First-principles data

pair of neutral Fe and Lu atoms in vacuum, lowest-lying state found, central collision (b = 0), energy in the centre-of-mass frame
functional: scalar-relativistic ωB97M-V
remark: not checked against measurements
distance of closest approach (at 1000 eV): 0.629 Å
distance of closest approach (at 3000 eV): 0.4562 Å

gaseous GeOCl, name: chlorooxogermanium
functional: r2SCAN-D4//ωB97X-D3(BJ)
remark: not checked against measurements
vertical ionization energy: 10.49 eV
adiabatic ionization energy: 9.58 eV
vertical electron affinity: 2.89 eV
adiabatic electron affinity: 3.31 eV
anion vertical detachment energy: 3.62 eV

the first transition state in the aqueous cleavage of the Si-O bond of Si(OH)2F-OSi(OH)3 (a cluster model of SiO2) by water (helped by NH4⁺), 3 further explicit waters, etchant at 1 mol/L, associative path; at this point: Si-O forms
functional: B3LYP-D4/C-PCM
Si-O distance (bond to the leaving group): 1.620 Å
magnitude of the imaginary frequency: 163 cm-1
Si-O distance (forming bond): 2.271 Å
angle between the forming bond and the bond to the leaving group: 83 degrees

Zr5CuSn3 [P63/mcm], r2SCAN structure
functional: r2SCAN + spin-orbit coupling + Boltzmann transport with a constant mean free path
remark: the same calculation in r2SCAN missed its lab check; may not be converged; so anisotropic that a polycrystal's value can lie far from the mean
apparent carrier density from the size of the mean Hall coefficient at 295 K: 2.50 ×10²² cm⁻³
Hall mobility at 295 K per nm of mean free path: 1.20 cm²/(V s)

amorphous InGaZnO4 of low density (5.53 g/cm³), nearest metal to an H on metal at an O vacancy holding one H (charge +1)
functional: DFT (r2SCAN)
remark: such values missed their lab check; a learned potential made the glass; some sites include a lasting rearrangement of the glass
size of the quadrupole coupling C_Q of ⁷¹Ga (highest of 14 sites where that is Ga): 30.2 MHz
scatter (1σ) of the size of the quadrupole coupling C_Q of ⁷¹Ga (over 14 sites where that is Ga): 6.6 MHz
size of the quadrupole coupling C_Q of ⁷¹Ga (mean over the 11 sites where it's bonded to 3 O and 1 H): 17.5 MHz
size of the quadrupole coupling C_Q of ⁷¹Ga (mean over the 3 sites where it's bonded to 4 O and 1 H): 17.4 MHz

one added water molecule (whole or as two hydroxyls) in amorphous In-Ga oxide (In:Ga = 1:2), at a site beside a void where it rests at charge 0 as two hydroxyls, with O bonded to Ga at 1.92 Å, Ga at 2.12 Å, In at 2.48 Å, and O bonded to Ga at 1.98 Å, Ga at 1.98 Å
functional: DFT (r2SCAN)
remark: a learned potential made the glass; not checked against measurements, and a related check on crystals missed; one site in one model
energy as two hydroxyls less that as the whole molecule: -1.14 eV

baddeleyite-type HfO₂, point defect Ni_Hf, charge -1, spin 1/2, about C1 symmetry, nucleus: O with 1 Ni at 1.86 Å and 2 Hf at 2.06 to 2.11 Å, 1.86 Å from the atom with the most spin
functional: hybrid DFT (HSE06)
remark: the ground state is unsure
principal ¹⁷O hyperfine value (smallest in size): -8.93 MHz
principal ¹⁷O hyperfine value (middle in size): -9.83 MHz
principal ¹⁷O hyperfine value (largest in size): 12.0 MHz
core-polarization part of the isotropic ¹⁷O hyperfine coupling: -7.29 MHz

reactant-side complex (gas-phase silylation, AlH(CH₃)₂ + SiH₂Cl₂ → AlH(SiHCl₂)(CH₃) + CH₄), spin-zero state
functional: ωB97X-D3(BJ)
Al-C distance (bond that the reaction breaks): 1.95 Å
Al-C Mayer bond order (bond that the reaction breaks): 1.08
H-Si distance (bond that the reaction breaks): 1.47 Å
H-Si Mayer bond order (bond that the reaction breaks): 0.95
Al-Si distance (bond that the reaction forms): 3.19 Å
Al-Si Mayer bond order (bond that the reaction forms): 0.10

crystalline ZnCl₂ [Pna21], etch reaction ZnCl2(s) + CH3CN(g) → ZnCl2(CH3CN)(g)
functional: HSE06-D3(BJ)//r2SCAN+rVV10
remark: only r2SCAN+rVV10 has a lab check's verdict
overall reaction energy per atom removed: 0.98 eV

Si, S_Si-Oᵢ complex, defect charge +1, electron spin 1/2, point symmetry ~C1
functional: r2SCAN on HSE06 geometries
net spin on all the O atoms: 0.00 electrons
net spin on all the S atoms: 0.06 electrons
net spin on all the Si atoms: 0.94 electrons

bare (001) surface of C54-TiSi₂, Ga atom (in C2H6Ga; bonded to 2 C, and to 2 Si and 2 Ti of the surface) of reacted GaMe3 (split into C2H6Ga (on Si and Ti) and CH3 (on Si and Ti)), adsorption density 0.64 nm⁻²
functional: r2SCAN ΔSCF on r2SCAN+rVV10 geometries
remark: its lab check passed, but had no case like this; the thin slab distorts; the surface is metastable, as it has a lower form; its calibration, in a metal, may not carry over; other products may be lower
core-level Ga 2p3/2 binding energy (from the Fermi level, calibrated to one measured line): 1116.70 eV

zinc blende GeSi [F-43m], point defect Na_Si, at the chemical-potential limit giving the lowest formation energy, Δμ(Na) = -0.42 eV, Δμ(Si) = 0 eV (elemental references)
functional: r2SCAN with HSE06 band edges
remark: not checked against measurements
formation energy with Fermi level at valence band top (charge 0): 3.55 eV
formation energy with Fermi level at valence band top (charge -2): 5.13 eV
formation energy with Fermi level at valence band top (charge -3): 6.30 eV
formation energy with Fermi level in mid gap: 3.55 eV

B-doped tetragonal (P42/nmc) Hf₀.₅Zr₀.₅O₂ with B on 12.5% of cation sites and compensating vacancies on 3.12% of O sites, cell and ions relaxed to zero stress, single Hf₁₄Zr₁₄B₄O₆₂ SQS cell
functional: DFT-LDA
remark: the same calculation in r2SCAN+rVV10 missed its lab check; the tetragonal cell is distorted, and is tetragonal only on average; the cell is held, and may deform if free
mean static permittivity (at fixed strain): 27.6
lowest principal static permittivity (at fixed strain): 18.9
middle principal static permittivity (at fixed strain): 30.1
highest principal static permittivity (at fixed strain): 33.7

polar orthorhombic (Pca21) Hf0.5Zr0.5O2 with La on 6.25% of the cation sites and compensating vacancies on 1.56% of the O sites, (111) film at -3% biaxial strain, one quasi-random Hf15Zr15La2O63 cell, single domain, axis 1 the long one and 3 along the polarization as counted from fluorite
functional: DFT-LDA
remark: not checked against measurements
elastic constant C44: 75 GPa
elastic constant C55: 75 GPa
elastic constant C66: 109 GPa

near-interfacial V_O in an amorphous SiO₂/InGaZnO₄ bilayer, both layers amorphous, 1.3 Å into the amorphous InGaZnO4 from interface 1, total charge +1, reaction: H in the O vacancy → the vacancy + H on a nearby anion
functional: r2SCAN + transition-state theory with a kT/h prefactor
remark: one path at one site in one model; not checked against measurements
log10 of the zero-point-corrected forward rate per second (at 125 °C): -3.9
log10 of the zero-point-corrected forward rate per second (at 400 °C): 3.2

Si₂H₆(a) → SiH₃SiH₂(a) + H(a) on the Ru(0001) surface with a preadsorbed oxygen density of 11.8 atoms/nm², surface cell area 1.02 nm²
functional: rev-vdW-DF2
Si-H distance in the transition state (breaking bond): 1.86 Å
magnitude of the transition state's imaginary frequency (rigid slab): 200 cm-1
net Bader charge on the adsorbate in the transition state: 0.19 e
zero-point correction to the forward barrier: -0.05 eV

In on Al's site near the interface of amorphous Al2O3 on amorphous InGaZnO4, 1.4 Å into the amorphous Al2O3 from interface 1, at a site bonded to 4 O
functional: hybrid DFT (HSE06)
remark: one site in one model; shallow levels aren't counted
stable charge across the gap of amorphous InGaZnO4: 0.00 e

SnS-structured monolayer SnTe, at +2% biaxial strain, in a form with the polar displacement turned along the zigzag axis, on the polar form's lattice
functional: r2SCAN+rVV10
remark: not checked against measurements
energy relative to the polar form: 22.39 meV per 4-atom cell

the gas-phase dissociation CH2SH → HSCH + H, parent molecule: sulfanylmethyl radical
functional: r2SCAN-D4//ωB97X-D3(BJ)
remark: not checked against measurements
bond dissociation energy at 0 K: 3.92 eV

amorphous Al₂O₃ with 7.2×10¹⁴ OH/cm², reaction C5H9O2* + H2 → tBuCOOH + H* at a full inhibitor layer of pivalic acid (bound by tBuCOOH + OH* → C5H9O2* + H2O; 3.6 per nm²), 10 Pa gas pressure, 1.11 nm² cell
functional: transition-state theory on r2SCAN+rVV10
remark: this method missed its lab check on layers' densities and losses; a higher saddle may lie on the way; one patch of a glass that a learned potential made; the loss may only thin the layer; the slab has a lower form
log10 of the net rate per site in s⁻¹, ignoring competing reactions (150 °C): -18.2
log10 of the net rate per site in s⁻¹, ignoring competing reactions (250 °C): -13.2
log10 of the net rate per site in s⁻¹, ignoring competing reactions (350 °C): -9.8
log10 of the net rate per site in s⁻¹, ignoring competing reactions (450 °C): -7.4

glassy Hf₂Si₂O₅N₂, reaction Si-N + H2O → Si-OH + H-N of one molecule with one Si-N bond, one typical 1.7 Å Si–N bond, bonded neighbours: 2 O and 2 N for the target Si, 3 Si for the outgoing N, whose back-bonds lie at 122° and 123° to the bond
functional: r2SCAN+rVV10
remark: not checked against measurements; a learned potential made the glass; other bonds change too; the search is unsure in glasses with a metal
energy of the molecule beside the bond before it reacts (relative to the free gas and the empty glass): -1.52 eV

gas-phase dissociation SiH3(CH2tBu)⁺ → SiH3 + CH2tBu⁺ (rearranged)
functional: ωB97M-V//ωB97X-D3(BJ)
remark: not checked against measurements
dissociation energy at 0 K: 0.61 eV

Cp(ads) → cyclo[CCHCHCHCH](ads) + H(ads) on the Si-terminated (10-12) surface of NbSi₂
functional: RPBE//rev-vdW-DF2
remark: not checked against measurements; the surface itself rearranges
reaction energy (each species adsorbed separately): -0.25 eV

gas-phase reaction cyclo[CH(SiI3)CHCHCHCH] → Cp + SiI3
functional: rev-vdW-DF2//PBE0-D3(BJ)
remark: not checked against measurements
reaction enthalpy at 298 K: 251.5 kJ/mol